First-principles data

Mn3CdTe4 (P-3m1, No. 164), +2% uniaxial strain along [11-20] | GGA-PBE (remark: not the ground state) | V/N 25 A^3/atom